HSE06 on r2SCAN geometries gives an O atom (bonded to 2 In, 1 Ga and 1 Zn; 3.38 Å from the defect) at interstitial H (charge -1; as a hydroxyl; nearest metals Zn at 2.2 Å, Zn at 2.4 Å, In at 2.8 Å, Ga at 2.9 Å and Zn at 3.1 Å) in amorphous InGaZnO₄ (a-InGaZnO₄) (remark: such values missed their lab check; a learned potential made the glass; metals trap two of the electrons, and in HSE06 such forms are almost never as stable as charge +1; includes a lasting rearrangement of the glass) a ¹⁷O quadrupole coupling constant (C_Q) of 3.79 MHz.